InGaS2 (I4/mcm) | r²SCAN | interband contribution to ε2 at 3 eV: 3.8 | interband contribution to ε2 at 5 eV: 12
AuNiO2 (#194) | r2SCAN+U | interband contribution to ε2 at 3 eV: 4.8 | interband contribution to ε2 at 5 eV: 8.2
BaGaGe (#194) | r²SCAN | interband contribution to ε2 at 0.5 eV: 11 | interband contribution to ε2 at 0.75 eV: 14 | interband contribution to ε2 at 1 eV: 8.0 | interband contribution to ε2 at 1.25 eV: 8.9 | interband contribution to ε2 at 1.5 eV: 8.8 | interband contribution to ε2 at 2 eV: 15
CuMgRuSc (#216) | r²SCAN | interband contribution to ε2 at 3 eV: 12 | interband contribution to ε2 at 5 eV: 7.9